Computed values

With DD-r2SCANH, we obtain for C<sub>6</sub>H<sub>7</sub>FO<sub>3</sub> (P1) a computed smallest direct gap of 9.487 eV. With rVV10, we obtain for C14H12Cl6Si2 (P-1) (+1.5% biaxial strain in the (001) plane) (remark: doubtful) a hole mass (harmonic mean over directions) of 6.848 m_e. With DFT-LDA, we obtain for In2Al5P3Bi4 (R3m) (on the lattice of In2Al5P3Sb4) a computed band gap of 0.0 eV. With TASK, we obtain for Sn<sub>2</sub>SBr<sub>2</sub> (R-3m) a computed smallest direct gap of 1.605 eV. Calculations on CH<sub>4</sub>N<sub>2</sub>Se (Pmc2<sub>1</sub>) (at 2 GPa) with r2SCAN+D3(BJ) yield a volume of 10 Å³ per atom. With rev-vdW-DF2, we obtain for SnPt2MoS8 (P2/m) a volume of 20 Å³ per atom. With DD-r2SCANH, we obtain for H<sub>8</sub>TiN<sub>2</sub>F<sub>6</sub> (P-3m1) (at 1 GPa) an onset of strong absorption (10 per μm) of 10.33 eV, a reflectance at 589 nm of 3.328 %, a refractive index at 589 nm of 1.446, an extinction coefficient at 589 nm of 0.000, a refractive index at 193 nm of 1.515 and an extinction coefficient at 193 nm of 0.000. Calculations on omega-Mo with DFT (PBEsol) (remark: doubtful: the cell is unstable against strain in DFT) yield an elastic constant C11 of 324.9 GPa, an elastic constant C12 of 252.9 GPa, an elastic constant C13 of 142.2 GPa, an elastic constant C33 of 561.0 GPa and an elastic constant C44 of -49.43 GPa. With HSE06 hybrid DFT, we obtain for TiNiAl3 (P3m1) (remark: doubtful: it includes the strain energy of another functional's geometry) an energy of formation of -0.3 eV per atom. With vdW-DF2, we obtain for GeSe<sub>3</sub> (P2<sub>1</sub>/m) a volume of 30 Å³ per atom. Calculations on Hf<sub>2</sub>Pt<sub>2</sub>GaBi (Fdd2) with DFT (PBEsol) yield a volume of 21 Å³ per atom. With r2SCAN meta-GGA, we obtain for AsS (C2/c) (at 3 GPa) (remark: doubtful) a mean electron mass of 0.50 electron masses.